Calculated properties

surface reaction CH2C_ads → CHC_ads + H_ads on single-crystal Ru(0001) by RPBE//rev-vdW-DF2 -> barrier height from the adsorbed reactant to the transition state 0.93 eV